PdSi$_2$SrZn(100) surface in I-4m2, No. 119, 8.5 Å film | DFT (LDA) (remark: doubtful: it includes the strain energy of another functional's geometry) | surface energy: 1.26 J/m²
CHf$_2$N$_2$Ti(010) surface in Imm2, No. 44, 9.0 Å film | DFT-PBE | surface energy: 1.43 J/m²
GeNi$_2$(10-10) surface in P6$_3$/mmc, No. 194, 10.5 Å film | DFT-PBE | surface energy: 1.53 J/m²
CoRuSb$_2$Si$_2$(11-20) surface in R3m, No. 160, 4.2 Å film | DFT-PBEsol | surface energy: 0.80 J/m²